Calculated properties

* SnMg<sub>4</sub>Si [P4/mmm, #123]: r²SCAN G 42.6 GPa, elastic modulus 100 GPa, ν 0.18, density 2.88 g/cm^3, K 51.5 GPa, universal anisotropy factor A<sub>U</sub> 0.00